Computed values

## YAgSe2 (P212121), Br on Se's site, site 4a at 0.23 0.59 0.73, in the growth that favours it most
r²SCAN with HSE06 band edges results
formation energy with Fermi level in mid gap: 0.86 eV

## bixbyite indium oxide, N_O-Ga_In complex
hybrid DFT (HSE06) results
remark: the host may rearrange around Ga_In–N_O(+4)
transition level above valence band (+4/+3): 0.72 eV
transition level below conduction band (+4/+3): 1.88 eV